DFT results

Compound, Symmetry, Case, Theory, Remark, Result
wurtzite GaN, "P6₃mc, No. 186", "interstitial F neighboring Li incorporated on the Ga sublattice, most stable configuration of each charge state", DD-r²SCAN, not checked against measurements, "relaxation volume ΔV_rel of the -2 charge state, Fermi energy at the valence band edge 10.3 Å^3; trace of the relaxation volume tensor for q = -2, E_F at the CBM -1.7 Å^3; dE_f/dε_∥ ((001) biaxial strain, tension positive, charge state -2, E_F = E_VBM) -105 meV/%; dE_f/dε for uniaxial stress ∥ [100] (ε > 0 in tension, q = -2, E_F = E_VBM, min. over orientations) -49 meV/%; maximum strain derivative of the defect formation energy over orientations, uniaxial tension along [100], charge state -2, Fermi level at the VBM -29 meV/%"
orthorhombic NiSi, "Pnma, No. 62", S incorporated on the Ni sublattice, DFT (r2SCAN), not checked against measurements, "relaxation volume 11.5 Å^3; strain derivative of the formation energy under tensile biaxial strain in the (001) plane -127 meV/%; strain coefficient of the formation energy for uniaxial stress along [100], tension positive -12 meV/%"
Al5Mo, R-3c, interstitial C, DFT (r2SCAN), -, "ΔV_rel, 192-site supercell 11.5 Å^3; shortest defect–Al distance 1.90 Å"
4H-SiC, "P6₃mc, No. 186", "C vacancy neighboring B incorporated on the Si sublattice, most stable configuration of each charge state", hybrid DFT (HSE06), not checked against measurements, "relaxation volume ΔV_rel of the +1 charge state, Fermi energy at the valence band edge -6.7 Å^3; trace of the relaxation volume tensor for q = +1, E_F at the CBM -6.3 Å^3; dE_f/dε_∥ ((001) biaxial strain, tension positive, charge state +1, E_F = E_VBM) 284 meV/%; strain derivative of the defect formation energy under uniaxial tension along [100], charge state +1, Fermi level at the VBM 112 meV/%"
monoclinic HfO₂, "P2₁/c, No. 14", "interstitial H neighboring interstitial F, most stable configuration of each charge state", hybrid DFT (HSE06), not checked against measurements, "relaxation volume of the defect with charge 0 4.4 Å^3; slope of the defect formation energy versus biaxial strain in the (001) plane (tensile positive) for charge state 0 -1 meV/%; slope of defect formation energy vs. axial tensile strain, uniaxial stress in the [100] direction, q = 0 18 meV/%"
beta-Si₃N₄, "P6₃/m, No. 176", "Zn incorporated on the Si sublattice, most stable configuration of each charge state", DFT (r2SCAN), not checked against measurements, relaxation volume of the defect with charge 0 8.4 Å^3
Ta2N, P-31m, "O migration by the interstitial mechanism, at the highest saddle for diffusion in three dimensions, O next to 4 Ta and 3 N", DFT (r2SCAN), "rough, from a coarse k-mesh", relaxation volume 8.2 Å^3
alpha-quartz GeO₂, "P3₁21, No. 152", "Al incorporated on the Ge sublattice, most stable configuration of each charge state", DFT (r2SCAN), not checked against measurements, "relaxation volume ΔV_rel of the -1 charge state, Fermi energy at the valence band edge 3.4 Å^3; trace of the relaxation volume tensor for q = -1, E_F at the CBM -3.3 Å^3; dE_f/dε_∥ ((001) biaxial strain, tension positive, charge state -1, E_F = E_VBM) -26 meV/%; dE_f/dε for uniaxial stress ∥ [100] (ε > 0 in tension, q = -1, E_F = E_VBM, min. over orientations) -13 meV/%; maximum strain derivative of the defect formation energy over orientations, uniaxial tension along [100], charge state -1, Fermi level at the VBM -1 meV/%"